Compound, Symmetry, Theory, Mean bond length between the Sc site and its 4 nearest neighbours [Å]
LiScSTe, Cc, r2SCAN, 2.620
ScBrI2, C2/m, HSE06+D3, 2.764
ZnSc2GeN4, Pm, r2SCAN, 2.071